Simulation summary

crystal	space group	method	energy of formation [eV/atom]
CuAu-ordered GaAlAs2	P-4m2	r²SCAN+rVV10	-0.52